DFT results

| crystal | case | functional | net spin population on the first reactant's atoms |
|---|---|---|---|
| an intermediate of the gas-phase ligand exchange RhF6 + Zn(C2H5)2 → Rh(C2H5)F5 + Zn(C2H5)F | quartet, whose only reacting bonds are the old Zn-C and the new Zn-F | ωB97X-D3(BJ) | 1.11 |
| product-side complex on the gas-phase ligand-exchange pathway from PtF₆ + BCl₃ to PtClF₅ + BCl₂F | triplet | ωB97X-D3(BJ) | 0.97 |
| gas-phase transition structure for abstraction by O from Al(C₂H₅)₃, forming Al(C₂H₄)(C₂H₅)₂ and OH | triplet path | ωB97X-D3(BJ) | 1.41 |
| reactant complex of the gas-phase ligand exchange Ni(tmeda)Cl2 + Al(C2H5)3 → Ni(tmeda)(C2H5)Cl + Al(C2H5)2Cl | triplet; tmeda: tetramethylethylenediamine | ωB97X-D3(BJ) | 1.90 |
| an intermediate of the gas-phase protolysis PtF6 + HBr → PtBrF5 + HF | triplet, whose only reacting bonds are the old Pt-F and the new H-F | ωB97X-D3(BJ) | 0.52 |